With rMS-RPBEl, we obtain for Cu2CdI4 in I-42m a cell volume per atom of 35.5 Å3/atom. Calculations on AgCu4 in No. 87 with DFT-r2SCAN yield a frequency of the lowest Γ-point optical mode (negative values denote imaginary frequencies) of 128.1 1/cm. Calculations on Mo3Rh2Co in No. 187 (P = 4 GPa) with DFT-r2SCAN (remark: without LO-TO splitting) yield a highest optical phonon frequency at Γ of 233 1/cm. Calculations on ScTlSnBr6 in No. 149 (-1.5% strain applied along the [1-100] axis) with DFT-r2SCAN (remark: without LO-TO splitting) yield a highest optical phonon frequency at Γ of 228 1/cm. Calculations on MgZnMo2N4 in P-3m1 with PET-OMat-S (machine-learned potential) yield a frequency of the lowest Γ-point optical mode (negative values denote imaginary frequencies) of 57.86 1/cm. With DFT (LDA), we obtain for Al2SnGeSe3S in Cm a K0 of 46 GPa. With DFT (LDA), we obtain for PbSn3Te4 in No. 65 (remark: doubtful: it includes the strain energy of another functional's geometry) a ΔHf of -0.28 eV atom⁻¹. Calculations on Hf4ZrRh in P4/mmm with TM yield a cell volume per atom of 20.3 Å3/atom. Calculations on Hf3CN2 in No. 139 with DFT-PBEsol yield a frequency of the lowest Γ-point optical mode (negative values denote imaginary frequencies) of 128.6 1/cm, a basal-plane resistivity due to electron-phonon scattering at 300 K of 9.896 μΩ cm, a c-axis electron-phonon resistivity at 300 K of 16.85 μΩ cm, an electron-phonon mass enhancement parameter λ of 0.443 and an electron mean free path at 300 K of 9.603 nm. With CHGNet 0.3.0 (machine-learned potential), we obtain for Cs2MoOBr5 in No. 107 ((001) in-plane biaxial strain of -3%) a strain energy of 2.173 meV/atom and an average in-plane stress (tensile positive) of -0.327 GPa. Calculations on LiMgPtSn in No. 216 with PET-OMAD-S (machine-learned potential) (remark: without LO-TO splitting) yield a highest optical phonon frequency at Γ of 340 1/cm. Calculations on ordered Ba0.75Sr0.25 in No. 123 with DFT-PBEsol yield a ΔHf of 0.00 eV atom⁻¹. With DFT-r2SCAN, we obtain for AuTaO3 in No. 167 a me* of 0.42 mₑ. Calculations on HfNi6Ge in No. 187 with DFT-r2SCAN yield a mass density of 10.57 g/cm^3, a mean nearest-neighbor separation of 2.499 Å, an a-axis length of 5.139 Å, a c-axis lattice parameter of 4.144 Å and a mean distance between the germanium site and the 12 closest atoms of 2.561 Å. With r2SCAN+SOC, we obtain for Ba2TaSnO6 in No. 123 (+1.5% strain applied along the [110] axis) a cell volume per atom of 14.6 Å3/atom. Calculations on Cs2KCuF6 in Fm-3m (-2.4% biaxial strain in the (111) plane) with DFT-HSE06 yield a frequency of the lowest Γ-point optical mode (negative values denote imaginary frequencies) of 62.33 1/cm. Calculations on SrPtH4 in No. 71 with MS2 yield a theoretical direct gap Eg,dir of 1.996 eV. With r2SCAN+D3(BJ), we obtain for MgSe in P42/mnm (+0.8% biaxial strain in the (100) plane) (remark: without LO-TO splitting) a highest optical phonon frequency at Γ of 320 1/cm. With r2SCAN+SOC, we obtain for SrMg5P4 in P-3m1 a cell volume per atom of 21.3 Å3/atom. With DD-r2SCANH, we obtain for boron monoselenide (BSe) in No. 166 a theoretical direct gap Eg,dir of 4.128 eV. Calculations on LaAuGaAl2 in Imm2 with DFT-r2SCAN yield a room-temperature resistivity of 17.6 μΩ cm. With DFT-HSE06, we obtain for Ti3ZrC2As2 in P3m1 (on the lattice of Ti3TaC2As2) a theoretical energy gap of 0.00 eV. With DFT-HSE06, we obtain for Ta5Cr in No. 12 (-2% strain applied along the [001] axis) a theoretical energy gap of 0.00 eV. Calculations on ordered Ga0.5Al0.5N in No. 166 (P = 4.5 GPa) with DFT-PBEsol (remark: without LO-TO splitting) yield a highest optical phonon frequency at Γ of 700 1/cm. Calculations on HfZrS2Te2 in P-3m1 (+1.5% biaxial strain in the (0001) plane) with r2SCAN+rVV10 yield a lattice strain Δd/d0 of the (0001) planes of -0.782 %. Calculations on hexagonal tungsten disilicide ((10-10) in-plane biaxial strain of -1%) with PET-MAD-S 1.6+D3(BJ) (machine-learned potential) yield a strain energy of 4.163 meV/atom and an average in-plane stress (tensile positive) of -5.238 GPa. With DFT-HSE06, we obtain for MgCuP in No. 216 a theoretical direct gap Eg,dir of 1.842 eV and a harmonic mean of the directional hole effective masses of 0.271 mₑ. With rVV10, we obtain for hafnium molybdate (HfMo2O8) in No. 164 ((0001) in-plane biaxial strain of -1.2%) a theoretical direct gap Eg,dir of 3.299 eV. With r2SCAN+D3(BJ), we obtain for Sc3WO in No. 221 a ΔHf of -1.15 eV atom⁻¹. Calculations on alpha-cristobalite-like carbon dioxide with DFT-PBEsol yield an isotropic shear modulus μ (Hill approximation) of 137.8 GPa, a Young's modulus (Voigt–Reuss–Hill average) of 306.5 GPa, a C11 of 344.3 GPa, a C12 of 24.35 GPa, a C13 of 61.96 GPa and a C33 of 215.4 GPa. In the lab, CO2 (solid, Pa-3) shows a Young's modulus of 13.12 GPa (80 K). Calculations on ordered Ba0.25Sr0.75NiSi in No. 107 (P = 2 GPa) with r2SCAN+SOC yield a cell volume per atom of 22.8 Å3/atom. With PET-MAD-S 1.6 (machine-learned potential), we obtain for Rh2In2Sn in No. 164 a K0 of 120 GPa.